ordered In0.8Al0.2P (100) (Imm2) (4.1 Å thin film) was studied in PBE+D3 (remark: doubtful: it includes the strain energy of another functional's geometry), where its surface energy σ equals 0.7 J/m². TaMo (100) (Cmmm) (11.2 Å thin film) was studied in PBE (remark: doubtful: it includes the strain energy of another functional's geometry), where its surface energy σ equals 3.3 J/m². Rh (311) (6.8 Å thin film) was studied in PBEsol, where its surface energy σ equals 2.9 J/m². Within LDA, InGa2Al2As5 (010) (Imm2) (8.1 Å thin film) is found to have a surface energy σ of 0.8 J/m². LuF3 (10-10) (P-3m1) (6.6 Å thin film) was studied in PBE+D3(BJ), where its surface energy σ equals 0.5 J/m². Within r2SCAN, face-centered cubic Li (110) (9.2 Å thin film) is found to have a surface energy σ of 0.5 J/m². Within MACE-MPA-0 (machine-learned potential), HfZrCN (11-20) (R3m) (4.9 Å thin film) is found to have a surface energy σ of 3.0 J/m². BiCuSeO (100) (P4/nmm) (5.8 Å thin film) was studied in LDA, where its surface energy σ equals 0.7 J/m². Within PBE, TiSi (100) (Cmmm) (7.2 Å thin film) (remark: doubtful: it includes the strain energy of another functional's geometry) is found to have a surface energy σ of 1.4 J/m². Within LDA, MnS (001) (Fm-3m) (12.4 Å thin film) (remark: not the ground state) is found to have a surface energy σ of 0.6 J/m². Within PET-OMat-S (machine-learned potential), K2PtH4 (100) (I4/mmm) (5.7 Å thin film) is found to have a surface energy σ of 0.2 J/m². Within r2SCAN, SrAuSi3 (100) (I4mm) (4.4 Å thin film) is found to have a surface energy σ of 0.8 J/m². o-HfO2 (100) (Pca21) (5.3 Å thin film) was studied in PBE, where its surface energy σ equals 1.1 J/m². Within PBE, ordered Ge0.5Si0.5O2 (010) (Cc) (8.9 Å thin film) is found to have a surface energy σ of 0.9 J/m². Within PBEsol, Pb2SnSe3 (11-20) (P-3m1) (8.6 Å thin film) is found to have a surface energy σ of 0.3 J/m². Within PBE, CdGeN2 (11-20) (R3m) (6.7 Å thin film) is found to have a surface energy σ of 0.6 J/m². Within PBE, PbSn4Se5 (100) (I4/mmm) (8.5 Å thin film) (remark: doubtful: it includes the strain energy of another functional's geometry) is found to have a surface energy σ of 0.2 J/m². Cd3ZnSSe3 (010) (Cm) (10.4 Å thin film) was studied in PBEsol, where its surface energy σ equals 0.3 J/m². Within LDA, ordered CdS0.75Se0.25 (010) (Cm) (4.2 Å thin film) (remark: doubtful: it includes the strain energy of another functional's geometry) is found to have a surface energy σ of 0.4 J/m². AuIn2 (111) (Fm-3m) (3.9 Å thin film) was studied in PET-MAD-S 1.6 (machine-learned potential), where its surface energy σ equals 0.6 J/m². Within r2SCAN, the (110) surface of ScGaAl2N4 (P4mm) (4.3 Å film) (remark: doubtful: it includes the strain energy of another functional's geometry) is found to have a surface energy σ of 1.2 J/m². Within rVV10, the (100) surface of VCo2NiSi2 (Pmn21) (3.6 Å film) (remark: doubtful: it includes the strain energy of another functional's geometry) is found to have a surface energy σ of 2.3 J/m². NaGa4 (100) (I4/mmm) (6.3 Å thin film) was studied in PET-OMAD-S (machine-learned potential), where its surface energy σ equals 0.6 J/m². BiSbSe3 (100) (Pnma) (11.6 Å thin film) was studied in MACE-MPA-0 (machine-learned potential), where its surface energy σ equals 0.0 J/m².